Q: What does r2SCAN+rVV10 with HSE06 band edges give for a chalcopyrite MgGeP2 (101)/tetragonal CuAlSe2 (101) stack, coincidence cell 2 (remark: this method missed its lab check)?
A: The valence band offset E_v(MgGeP2) − E_v(CuAlSe2) is -0.07 eV and the conduction band offset E_c(MgGeP2) − E_c(CuAlSe2) is -0.29 eV.

Q: What does r2SCAN with HSE06 band edges give for a substitutional Nb impurity at the W site (Nb_W) in Li2W2O7 (space group P-1) (site 2i at 0.19 0.95 0.84, in the growth that favours it most)?
A: The ΔE_f(q = +2) with the Fermi energy at the VBM is -0.12 eV, the ΔE_f(q = 0) with the Fermi energy at the VBM is 1.84 eV and the ΔE_f(q = -1) with the Fermi energy at the VBM is 3.48 eV.

Q: What does r2SCAN+rVV10 shifted to the HSE06 gap give for K2TiSb2S6 (space group C2/m)?
A: The refractive index at 589 nm is 1.86.

Q: What does r2SCAN give for the 189Os Mössbauer spectrum of C15 LaOs2 (space group Fd-3m)?
A: The Os quadrupole coupling constant is -17.70 mm/s, the zz component of the Os electric-field-gradient tensor in its principal axis system is -24.9 ×10²¹ V/m² and the η_Q(Os) is 0.00.

Task: estimate the r2SCAN + spin-orbit coupling result for Fe2NiRh9 (space group P4/mmm).
Answer: m_orb(Fe) for M ∥ c 0.057 μ_B and local orbital moment on Fe for spin quantisation along the a axis 0.062 μ_B

Task: estimate the r2SCAN result for Y3Au2Al3 (space group P-62m).
Answer: zz component of the Au electric-field-gradient tensor in its principal axis system 12.9 ×10²¹ V/m², η_Q(Au) 0.00, absolute value of eQV_zz/h at the gold nucleus 171 MHz and Au NQR frequency ν_NQR (highest line) 85.6 MHz

Task: estimate the r2SCAN result for Ir-193 Moessbauer spectrometry of IrPtGe2 (space group P21/m).
Answer: QS(Ir) 1.97 mm/s, zz component of the Ir electric-field-gradient tensor in its principal axis system 12.1 ×10²¹ V/m² and η_Q(Ir) 0.58

Q: What does r2SCAN give for Fe4Ni15Ir (space group P4/mmm)?
A: The zz component of the Ir electric-field-gradient tensor in its principal axis system is -6.38 ×10²¹ V/m², the η_Q(Ir) is 0.00, the absolute value of eQV_zz/h at the iridium nucleus is 126 MHz and the Ir NQR frequency ν_NQR (highest line) is 63.0 MHz.

Task: estimate the r2SCAN+rVV10 result for Bi2Te3 monolayer on a RhTe2 electrode.
Answer: vacuum-level shift ΔE_vac upon sheet adsorption -0.353 eV

Task: estimate the r2SCAN+rVV10 result for IrPSeS3 (space group C2/m).
Answer: zz component of the Ir electric-field-gradient tensor in its principal axis system 5.32 ×10²¹ V/m², η_Q(Ir) 0.32, absolute value of eQV_zz/h at the iridium nucleus 105 MHz and Ir NQR frequency ν_NQR (highest line) 53.4 MHz

Q: What does r2SCAN + spin-orbit coupling give for Ti3Fe4P4 (space group Immm)?
A: The magnetocrystalline anisotropy constant is 0.059 MJ/m³ and the magnetocrystalline anisotropy (MCA) is 0.012 meV per magnetic atom.

Task: estimate the r2SCAN result for MgZrWO6 (space group P42nm) (at 300 K).
Answer: frequency at 50% cumulative lattice thermal conductivity 75 1/cm and frequency at 90% cumulative lattice thermal conductivity 239 1/cm

Task: estimate the r2SCAN+U result for Cs3Hg2NiF9 (space group P-3m1).
Answer: zz component of the Hg electric-field-gradient tensor in its principal axis system -0.90 ×10²¹ V/m², η_Q(Hg) 0.06, absolute value of eQV_zz/h at the mercury nucleus 8.44 MHz, Hg NQR frequency ν_NQR (highest line) 4.22 MHz, zz component of the Ni electric-field-gradient tensor in its principal axis system 0.028 ×10²¹ V/m² and η_Q(Ni) 0.20

Task: estimate the r2SCAN + spin-orbit coupling result for Ni4Pd (space group Immm).
Answer: magnetocrystalline anisotropy constant 0.053 MJ/m³ and magnetocrystalline anisotropy (MCA) 0.0047 meV per magnetic atom

Q: What does r2SCAN+rVV10 give for Ba6IrS2I3 (space group C2/m)?
A: The calculated minimum direct band gap is 0.18 eV and the calculated E_g (with SOC) is 0.16 eV.

Task: estimate the HSE06 + spin-orbit coupling result for electrons in the conduction band of LiYSiO4 (space group P21/c).
Answer: Seebeck coefficient at 900 K and a carrier concentration of 1e+21 cm⁻³ -47 uV/K

Task: estimate the HSE06 result for an interstitial H atom (H_i) in Sb2Se3 (space group C2/m).
Answer: (+1/-1) level relative to the valence band maximum 0.65 eV and (+1/-1) level's depth below the conduction band minimum 0.18 eV

Task: estimate the r2SCAN + spin-orbit coupling result for MgTiCo2 (space group P4/mmm).
Answer: magnetocrystalline anisotropy constant 0.12 MJ/m³ and magnetocrystalline anisotropy (MCA) 0.019 meV per magnetic atom

Q: What does r2SCAN give for Rh3IrB3 (space group R-3)?
A: The zz component of the Ir electric-field-gradient tensor in its principal axis system is -0.81 ×10²¹ V/m², the η_Q(Ir) is 0.00, the absolute value of eQV_zz/h at the iridium nucleus is 16.0 MHz and the Ir NQR frequency ν_NQR (highest line) is 7.99 MHz.

Q: What does HSE06 + spin-orbit coupling give for positive charge carriers (holes) in SrCaLaSbO6 (space group Pc) (remark: The holes are so heavy that they may hop rather than move in bands, which the calculation assumes)?
A: The peak thermoelectric power factor per relaxation time at 900 K is 16 ×10¹⁰ W/(m K² s).

Q: What does r2SCAN give for La3FeCu (space group C2/m)?
A: The zz component of the Fe electric-field-gradient tensor in its principal axis system is 3.86 ×10²¹ V/m², the η_Q(Fe) is 0.11, the zz component of the Cu electric-field-gradient tensor in its principal axis system is -5.34 ×10²¹ V/m², the η_Q(Cu) is 0.26, the absolute value of eQV_zz/h at the copper nucleus is 28.4 MHz and the Cu NQR frequency ν_NQR (highest line) is 14.4 MHz.

Task: estimate the r2SCAN + spin-orbit coupling result for ScHf2Co3 (space group P-3m1).
Answer: m_orb(Sc) for M ∥ c -0.024 μ_B and local orbital moment on Sc for spin quantisation along the a axis -0.022 μ_B

Q: What does r2SCAN with HSE06 band edges give for a Ba-on-Y antisite (Ba_Y) in double perovskite Ba2YSbO6 (in the growth that favours it most) (remark: further charges may be stable)?
A: The formation energy (E_F = E_g/2) is 0.34 eV.

Task: estimate the r2SCAN+rVV10 result for columbite CaNb2O6 (010) covered by cubic Cu3TaS4 (110).
Answer: work of separation (WoS) 0.63 J m-2 and interfacial dipole shift 2.39 eV

Q: What does r2SCAN + spin-orbit coupling give for Bi3W2SbO12 (space group P1)?
A: The undoped Seebeck coefficient at 900 K is -895 uV/K.

Task: estimate the r2SCAN result for amorphous Sc0.8B0.2O1.5 on GaN (remark: a learned potential made the glass).
Answer: insulator density 3.402 g/cm³ and insulator ε_∞ 3.839

Task: estimate the r2SCAN+rVV10 with HSE06 band edges result for a substitutional P impurity at the N site (P_N) in CuC3NH4I (space group P-1) (in equilibrium with the phases into which the crystal would decompose).
Answer: formation energy (E_F = E_g/2) 0.05 eV

Task: estimate the r2SCAN result for Ir-193 Moessbauer spectrometry of IrCdTlH6 (space group P312).
Answer: QS(Ir) -0.31 mm/s, zz component of the Ir electric-field-gradient tensor in its principal axis system -2.02 ×10²¹ V/m² and η_Q(Ir) 0.00

Task: estimate the r2SCAN+rVV10 result for Sn2Bi2Po5 (space group P-3m1).
Answer: Fermi-level DOS including spin-orbit effects 0.06 per eV per atom

Q: What does r2SCAN give for Y2Au3Al6 (space group P-62m)?
A: The zz component of the Au electric-field-gradient tensor in its principal axis system is 6.57 ×10²¹ V/m², the η_Q(Au) is 0.76, the absolute value of eQV_zz/h at the gold nucleus is 86.9 MHz and the Au NQR frequency ν_NQR (highest line) is 47.4 MHz.

Q: What does r2SCAN+U+rVV10 give for NaLiCoCl4 (space group C2)?
A: The net spin moment is 0.00 μ_B/atom.

Q: What does r2SCAN give for LaIrAuGa2 (space group P4/nmm)?
A: The zz component of the Ir electric-field-gradient tensor in its principal axis system is -7.34 ×10²¹ V/m² and the η_Q(Ir) is 0.00.